Mg(ClO3)2·6H2O (P21/c, no. 14) / HSE / computed least direct gap 7.48 eV / computed band gap with spin-orbit coupling 7.48 eV
K2LiAsI6 (R-3, no. 148) / r2SCAN+rVV10 / energy above hull 43 meV/atom / cohesive energy 2.51 eV/atom / density 4.16 g/cm³ / formation energy with spin-orbit coupling -0.975 eV/atom
Nb12Sn3Sb (niobium tin antimonide) (Pmmm, no. 47) / r²SCAN / formation energy -0.26 eV/atom
MgGe2VO6 (P21/c, no. 14) / r2SCAN+U / elastic constant (C46) 7.4 GPa
C4H6N4 (C2/c) / r2SCAN+rVV10 / elastic constant (C46) 2.2 GPa
Pd-Al-Sn compound Pd9AlSn2 (P4/mmm, no. 123) / r²SCAN / shear modulus 50.2 GPa / Young's modulus 137 GPa / Poisson ratio 0.37 / density 10.9 g/cm³ / hydrostatic bulk modulus 171 GPa / universal anisotropy index 1.4
Y-Ru-Rh-Ga compound YRuRh2Ga4 (R-3m, no. 166) / r²SCAN / mean Bader charge (Y) 1.70 e / mean Bader charge (Ru) -0.60 e / mean Bader charge (Rh) -0.96 e / mean Bader charge (Ga) 0.20 e
Ag-Ga-Sn compound Ag8Ga2Sn (Imm2, no. 44) / r²SCAN / absorption of a small sphere in water (400 to 700 nm) 18 μm²/μm³ / absorption of a small sphere in water (700 to 1350 nm) 2.8 μm²/μm³
Pb3Se2Cl2 (C2/m, no. 12) / r2SCAN+rVV10 / distance to the next valence band 0.61 eV
Ti4CoN2 (Cmcm) / r²SCAN / plasma frequency 2.71 eV / rms Fermi velocity 2.83 ×10⁵ m/s / resistivity times mean free path 20.2 ×10⁻¹⁶ Ω m² / lowest plasma frequency 2.00 eV / highest plasma frequency 3.54 eV / resistivity times mean free path along best axis 12.5 ×10⁻¹⁶ Ω m²
Th3P4-type Nd3Se4 / r2SCAN+rVV10 / mean Bader charge (Nd) 1.75 e / mean Bader charge (Se) -1.31 e
BaCu8As4 (barium copper arsenide) (I4/m, no. 87) / r²SCAN / colour CIELAB (L*) 72 / colour CIELAB (a*) -2 / colour CIELAB (b*) -1 / colour CIELAB (C*) 2
La-Cu-Zn compound LaCuZn2 (Cmcm, no. 63) / r²SCAN / states at the Fermi level 0.42 per eV per atom
La2BiSe (R-3m) / r2SCAN+rVV10 / reflectance (450 nm) 34 % / reflectance (550 nm) 33 % / reflectance (633 nm) 28 % / reflectance (650 nm) 28 %
K4BaV2S8 (potassium barium vanadium sulfide) (Ibam, no. 72) / r2SCAN+rVV10 / shear modulus 13.0 GPa / Young's modulus 33.4 GPa / Poisson ratio 0.28 / density 2.70 g/cm³ / hydrostatic bulk modulus 25.3 GPa / universal anisotropy index 0.21
Li4MgNi3O8 (lithium magnesium nickel oxide) (P2/c, no. 13) / r2SCAN+U / nearest neighbours (Ni–O) 1.88 Å / nearest neighbours (Li–O) 1.97 Å / nearest neighbours (Mg–O) 2.01 Å